crystal, system, functional, remark, result
amorphous InGaZnO4 quenched at 270 K/ps, "O atom (bonded to 2 Ga and 1 Zn; 3.21 Å from the defect) at interstitial H (charge -1; as H on metal; nearest metals Zn at 1.6 Å, Zn at 1.8 Å, In at 2.7 Å, Zn at 3.2 Å and Zn at 3.6 Å)", LAK on r2SCAN geometries, such values missed their lab check; a learned potential made the glass; the structure isn't a minimum in HSE06; usually not the lowest form at this charge, ¹⁷O NMR quadrupolar coupling parameter C_Q 4.25 MHz
amorphous In-Ga-Zn oxide (In:Ga:Zn = 1:1:2), "O atom (bonded to 1 In, 1 Ga and 1 Zn; 2.94 Å from the defect) at interstitial H (charge -1; as H on metal; nearest metals Zn at 1.7 Å, In at 1.9 Å, Zn at 2.7 Å, Ga at 2.9 Å and Zn at 3.4 Å)", DFT (r2SCAN), "such values missed their lab check; a learned potential made the glass; usually not the lowest form at this charge; includes a lasting rearrangement of the glass; the sign means little, as η is near 1", ¹⁷O NMR quadrupolar coupling parameter C_Q -3.41 MHz; η_Q 0.95
"amorphous multicomponent oxide with In, Ga and Zn cations in a mole ratio of 3:1:2", "O atom (bonded to 1 In, 1 Ga and 2 Zn; 2.91 Å from the defect) at an O vacancy (charge +2; the missing O was bonded to 2 In and 2 Zn; nearest metals Zn at 2.1 Å, In at 2.4 Å, In at 2.5 Å, Zn at 2.5 Å and In at 3.2 Å)", HSE06 on r2SCAN geometries, such values missed their lab check; a learned potential made the glass, ¹⁷O NMR quadrupolar coupling parameter C_Q -3.22 MHz
amorphous In-Ga-Zn oxide (In:Ga:Zn = 2:2:1), "O atom (bonded to 2 In and 1 Ga; 3.91 Å from the defect) at interstitial H (charge -1; as H on metal; nearest metals In at 1.9 Å, In at 2.0 Å, In at 2.2 Å, Zn at 2.9 Å and Ga at 3.2 Å)", DFT (r2SCAN), such values missed their lab check; a learned potential made the glass; usually not the lowest form at this charge, ¹⁷O NMR quadrupolar coupling parameter C_Q 6.10 MHz; η_Q 0.52
non-crystalline In-Ga oxide of metal composition In:Ga = 1:1, "O atom (bonded to 1 In and 2 Ga; 2.76 Å from the defect) at an O vacancy holding one H (charge -1; as H on metal; the missing O was bonded to 3 In; nearest metals In at 1.6 Å, In at 2.1 Å, Ga at 3.1 Å, In at 3.5 Å and In at 3.6 Å)", HSE06 on r2SCAN geometries, "such values missed their lab check; a learned potential made the glass; it may ionize in a larger cell; metals trap two of the electrons, and in HSE06 such forms are almost never as stable as charge +1", ¹⁷O NMR quadrupolar coupling parameter C_Q 6.38 MHz
"amorphous multicomponent oxide with In, Ga and Zn cations in a mole ratio of 2:1:1", "O atom (bonded to 1 In, 1 Ga and 1 Zn; 2.84 Å from the defect) at an O vacancy (charge 0; the missing O was bonded to 1 In, 1 Ga and 1 Zn; nearest metals Ga at 1.5 Å, In at 1.7 Å, Zn at 2.0 Å, Ga at 3.1 Å and Zn at 3.5 Å)", LAK on r2SCAN geometries, such values missed their lab check; a learned potential made the glass, ¹⁷O NMR quadrupolar coupling parameter C_Q 5.88 MHz
non-crystalline In-Zn oxide of metal composition In:Zn = 1:1, "O atom (bonded to 3 In and 1 Zn; 3.46 Å from the defect) at interstitial H (charge -1; as H on metal; nearest metals In at 1.7 Å, In at 1.9 Å, In at 2.7 Å, In at 2.8 Å and In at 3.4 Å)", HSE06 on r2SCAN geometries, such values missed their lab check; a learned potential made the glass; usually not the lowest form at this charge, ¹⁷O NMR quadrupolar coupling parameter C_Q -1.33 MHz
"amorphous multicomponent oxide with In, Ga and Zn cations in a mole ratio of 4:2:3", "O atom (bonded to 4 Zn at 1.90 to 2.01 Å), pristine structure from quench run 1", HSE06 on r2SCAN geometries, such values missed their lab check; a learned potential made the glass, ¹⁷O NMR quadrupolar coupling parameter C_Q -2.60 MHz
"amorphous multicomponent oxide with In, Ga and Zn cations in a mole ratio of 1:3:6", "O atom (bonded to 1 In, 1 Ga and 2 Zn; 3.15 Å from the defect) at interstitial H (charge +1; as a hydroxyl; nearest metals Zn at 2.4 Å, Zn at 2.5 Å, Zn at 2.6 Å, Zn at 2.8 Å and Zn at 2.9 Å)", DFT (r2SCAN), such values missed their lab check; a learned potential made the glass; includes a lasting rearrangement of the glass, ¹⁷O NMR quadrupolar coupling parameter C_Q 4.77 MHz; η_Q 0.55
amorphous In-Ga-Zn oxide (In:Ga:Zn = 1:1:4), "O atom (bonded to 4 Zn at 1.95 to 2.01 Å), defect-free, quenched sample 1", r2SCAN with semicore states, "such values missed their lab check; a learned potential made the glass; the sign means little, as η is near 1", ¹⁷O NMR quadrupolar coupling parameter C_Q 2.45 MHz